First-principles data

compound  space group  system  theory  remark  formation energy E_f [eV]
Cd8SSeTe6  #160  v_Te (q = 0) (site 3 of 6), 48-atom host supercell, chemical potentials taken from the elemental phases  mBEEF  doubtful: it includes the strain energy of another functional's geometry  2.67
ScCo2In  P4/mmm  neutral Sc-on-In antisite, 32-atom cell, from the pure elements  PET-OMat-S (machine-learned potential)  -  -0.54
HfTaSnSe6  Cm  neutral H interstitial, 27-atom cell, from the pure elements  HSE06+D3(BJ)  doubtful: it includes the strain energy of another functional's geometry  0.29
intermetallic CaMgIn  #62  v_Ca (q = 0), 24-atom host supercell, chemical potentials taken from the elemental phases  DFT-PBEsol  -  2.32
TaWV2S8 (tantalum tungsten vanadium sulfide)  #187  Va_S (q = 0) (site 4 of 4), 36-atom host supercell, chemical potentials taken from the elemental phases  rVV10  -  3.38
TiTaCu2Ge4  P4mm  neutral Ge vacancy (next to 4 Ge, 2 Ta and 2 Ti), 32-atom cell, from the pure elements  hybrid DFT (HSE06)  doubtful: it includes the strain energy of another functional's geometry  1.32
Ta4MoSi3C8  #156  v_Si (q = 0) (site 2 of 3), 48-atom host supercell, chemical potentials taken from the elemental phases  vdW-DF3-opt1  doubtful: it includes the strain energy of another functional's geometry  3.48
NbGeTe4  -  neutral Ge vacancy in a sheet, 36-atom cell, from the pure elements  DFT (r2SCAN)  doubtful: it includes the strain energy of another functional's geometry  0.21
intermetallic BaPtZn3  #107  v_Pt (q = 0), 25-atom host supercell, chemical potentials taken from the elemental phases  DFT (LDA)  doubtful: it includes the strain energy of another functional's geometry  1.98
BiIn2Sb3Te9  #1  Sb_In (q = 0) (site 1 of 2), 30-atom host supercell, chemical potentials taken from the elemental phases  HSE06+D3(BJ)  doubtful: it includes the strain energy of another functional's geometry  0.47
V16SiC4  #12  Va_V (q = 0) (site 2 of 6), 42-atom host supercell, chemical potentials taken from the elemental phases  MACE-MPA-0 (machine-learned potential)  -  3.64
Zr2Ti6Si7Ge  #8  Zr_Ti (q = 0) (site 3 of 5), 32-atom host supercell, chemical potentials taken from the elemental phases  hybrid DFT (HSE06)  doubtful: it includes the strain energy of another functional's geometry  -0.39